Calculated properties

| compound | space group | system | method | remark | average inverse phonon lifetime due to defects at 2 THz [ns⁻¹] | average inverse phonon lifetime due to defects at 3 THz [ns⁻¹] | average inverse phonon lifetime due to defects at 4 THz [ns⁻¹] | average inverse phonon lifetime due to defects at 6 THz [ns⁻¹] | average inverse phonon lifetime due to defects at 8 THz [ns⁻¹] | average inverse phonon lifetime due to defects at 12 THz [ns⁻¹] |
|---|---|---|---|---|---|---|---|---|---|---|
| 4H-CSi | P6₃mc, #186 | vanadium atom occupying a Si lattice site, 4H, Si(k) site, charge state -1, 2 unpaired electrons, free-carrier scattering neglected, defect concentration 1 × 10²⁰ cm⁻³ | PBEsol (partly with r2SCAN force constants) + T-matrix and Boltzmann transport | the same calculation in r2SCAN missed its lab check on dopants that give free carriers; the defect's scattering is probably a little low; leaves out scattering by the defect's spin or reorientation; from a small supercell, whose images affect the defect strongly; sensitive to a small gap between the defect's levels | 0.32 | 2.6 | 54 | 210 | 89 | 73 |